As measured, CaO (Fm-3m) has a thermal conductivity of 13.9 W/(m K) (ceramic, pore-free). According to r²SCAN, quicklime (temperature: 300) has a lattice thermal conductivity in its best direction at 300 K by the Boltzmann equation in r2SCAN of 28.29 W/(m K), a mean lattice thermal conductivity with one isotope of each element at 300 K by the Boltzmann equation in r2SCAN of 29.50 W/(m K), a share of the heat-carrying phonons' scattering that is by four-phonon collisions at 300 K by the Boltzmann equation in r2SCAN of 10.2 %, a free path beyond which half of the heat is carried at 300 K by the Boltzmann equation in r2SCAN of 33.5 nm, a lattice thermal conductivity along a at 300 K by the Boltzmann equation in r2SCAN of 28.29 W/(m K) and a lattice thermal conductivity along b at 300 K by the Boltzmann equation in r2SCAN of 28.29 W/(m K).

At the r²SCAN level, Ag2CdSiS4 [Pc] (temperature: 300) shows a lattice thermal conductivity in its best direction at 300 K by the Boltzmann equation in r2SCAN of 0.56 W/(m K), a mean lattice thermal conductivity with one isotope of each element at 300 K by the Boltzmann equation in r2SCAN of 0.51 W/(m K), a share of the heat-carrying phonons' scattering that is by four-phonon collisions at 300 K by the Boltzmann equation in r2SCAN of 26.8 %, a free path beyond which half of the heat is carried at 300 K by the Boltzmann equation in r2SCAN of 20.5 nm, a lattice thermal conductivity along a at 300 K by the Boltzmann equation in r2SCAN of 0.48 W/(m K) and a lattice thermal conductivity along b at 300 K by the Boltzmann equation in r2SCAN of 0.48 W/(m K).